Calculated properties

ωB97M-V/SMD//B3LYP-D4 run on NH4⁺-assisted cleavage by F⁻ of the Si–O bond in a Si(OSiH3)3-OH cluster representing SiO2 in water, 1 M pre-complexed etchant, +3 explicit H2O, associative route (remark: this method missed its lab check) finished: ΔEel(separated reactants → intermediate adduct) = -55.3 kJ/mol, ΔE(TS2, Si–O cleavage + H transfer) vs. separated reactants = -0.8 kJ/mol, electronic energy change from the isolated reactants to the product complex = -20.7 kJ/mol
ωB97M-V/SMD//B3LYP-D4 run on the aqueous cleavage of the Si-O bond of Si(OH)2-O in the ring Si(OH)2O(SiH2O)4 (a cluster model of SiO2) by HF2⁻, 3 further explicit waters, etchant at 1 mol/L, associative path (remark: this method missed its lab check) finished: ΔEel(separated reactants → intermediate adduct) = -56.0 kJ/mol